{"formula": "substrate-free HfO2 film with a thickness of 5 cation layers, cut parallel to the (111) plane of the polar Pca21 crystal", "case": "polar axis along c, under -3% biaxial strain, 1 OH⁻ adsorbed on the positive surface and 1 H⁺ on the negative surface per 42 Å² cell", "xc": "r2SCAN+rVV10", "remark": "not checked against measurements", "in-plane σ_bulk parallel to the 6.89 Å cell edge at the same strain (σ > 0 in tension) [GPa]": -13.88, "σ22 for bulk material strained to match the film (axis 2 in-plane and perpendicular to the 6.89 Å cell edge, tension positive) [GPa]": -15.97, "in-plane shear stress along the 6.89 Å cell axis (absolute value, bulk reference at the same strain) [GPa]": 1.22, "surface stress σs parallel to the 6.89 Å side of the cell (+ tensile, − compressive) [N/m]": 6.23, "surface stress perpendicular to the 6.89 Å cell edge (tensile positive) [N/m]": 3.19, "magnitude of the surface stress fxy (x along the 6.89 Å cell edge) [N/m]": 0.00}